Calculated properties

Compound & Symmetry & Theory & Result \\
\hline
InVCl2F & P4/mmm & r2SCAN+U & nearest-neighbour bond length d(V–F) 2.04 Å; nearest-neighbour bond length d(V–Cl) 2.54 Å; nearest-neighbour bond length d(In–Cl) 3.26 Å \\
Ni2AuIn & Fm-3m & r2SCAN & unscreened free-carrier plasma energy ħω_p 6.22 eV; lowest plasmon energy ħω_pl 12.28 eV; plasmonic FOM (−Re ε/Im ε) at 633 nm 0.32; solar energy absorption of an opaque layer 39 %; daylight transmission at 10 nm thickness 37 %; average interband contribution to Im(ε) in the 800–2500 nm range 18 \\
Co$_3$Hf$_2$Ni & R-3m & r2SCAN & L* (CIELAB colour) 82; CIELAB a* (+ red, − green) 0.00; yellowness (b*) 4; CIELAB chroma C* 4 \\
Rh$_6$UZr & P4/mmm & r2SCAN & number of 6d electrons per uranium atom in filled states 3.2; DOS-weighted average of E − E$_F$ over occupied U 6d states -3.58 eV; number of 5f electrons per uranium atom in filled states 2.8; DOS-weighted average of E − E$_F$ over occupied U 5f states -2.01 eV; number of 4d electrons per zirconium atom in filled states 2.8; DOS-weighted average of E − E$_F$ over occupied Zr 4d states -2.97 eV \\